{"compound": "ordered Mg0.5Zn0.5S0.75Te0.25", "space_group": "Amm2", "system": "uniaxially strained by -3.6% along [010]", "method": "MACE-MPA-0 (machine-learned potential)", "elastic strain energy [meV atom⁻¹]": 6.085, "stress along the uniaxial loading direction (positive for tension) [GPa]": -2.316}